Computed values

* YScH$_2$Br$_4$ (space group No. 187): r²SCAN+rVV10 formation enthalpy -1.6 eV per atom
* yttrium zinc sulfide Y$_4$ZnS$_2$ (space group No. 63): DFT-r2SCAN formation enthalpy -1.4 eV per atom
* Cs$_2$SrEuBi$_2$ intermetallic (space group No. 115): r²SCAN+rVV10 nearest-neighbour bond length d(Eu–Bi) 3.35 angstrom, nearest-neighbour bond length d(Sr–Bi) 3.35 angstrom, nearest-neighbour bond length d(Cs–Bi) 3.88 angstrom
* C14H8N6O2 (space group P21/c): r²SCAN with spin–orbit coupling spin splitting ΔE$_{VB}$ 0.00 meV, valence-band spin-splitting coefficient α 0.00 eV Å, conduction-band spin splitting 0.00 meV, spin-splitting strength α in the conduction band 0.00 eV Å
* lanthanum platinum phosphide LaPtP (space group No. 194): DFT-r2SCAN zz component of the La electric-field-gradient tensor in its principal axis system -3.33 ×10²¹ V/m², EFG asymmetry (La) 0.00, abs(C$_Q$) for La 16.6 MHz, max. NQR freq. (La) 3.55 MHz, zz component of the P electric-field-gradient tensor in its principal axis system -5.29 ×10²¹ V/m², EFG asymmetry (P) 0.00
* Y$_3$Pd$_2$Ga$_4$ intermetallic (space group No. 12): DFT-r2SCAN bulk elastic modulus 92 GPa
* SbS$_2$ (space group No. 12): r²SCAN+rVV10 shifted to the HSE06 gap computed excess of the optical onset over the energy gap 0.05 eV, threshold energy for direct absorption of 10 per micrometer 2.16 eV, direct-transition absorption coefficient α(589 nm) 8.4 per μm, ideal solar cell efficiency η (thickness L = 0.5 μm, direct absorption) 31.4 %
* Li4CuZnGa2 (space group P-4m2): DFT-r2SCAN mean Li Bader volume 3.5 Å³, mean Cu Bader volume 21.5 Å³, mean Zn Bader volume 22.9 Å³, mean Ga Bader volume 25.7 Å³
* Mg$_6$AuBi$_2$ intermetallic (space group No. 189): DFT-r2SCAN computed energy gap 0.0 eV
* Ca$_2$Ir$_2$Ga$_3$Sn intermetallic (space group No. 8): DFT-r2SCAN real part of the dielectric function at 633 nm -5.3, imaginary relative permittivity (2nk) at 633 nm 13
* TiAuZnGa intermetallic (space group No. 47): DFT-r2SCAN bulk elastic modulus 132 GPa
* K2Na2Nd4Nb2O13 (space group C2/c): DFT-r2SCAN n-type DOS effective mass 12 mₑ, effective density of states at the conduction band edge at 300 K 1e+21 cm^-3, energy separation to the next conduction band 0.00 eV, m$_h$ 4.0 mₑ, hole DOS mass m$_{dh}$ 6.0 mₑ, hole effective density of states (Nv) at 300 K 3.7e+20 cm^-3